{"formula": "Sr2Au5Ga3", "sg": "Ibam", "xc": "r2SCAN meta-GGA", "ρλ along the worst axis [×10⁻¹⁶ Ω m²]": 24.4}